Computed values

| formula | symmetry | system | functional | net spin magnetisation per cell [μ_B] | largest atomic spin magnetic moment [μ_B] |
|---|---|---|---|---|---|
| Gd1 O4 V1 | I41/amd | arsenic replacing oxygen, 1 in every 24 substituted | r²SCAN | 43 | 6.937 |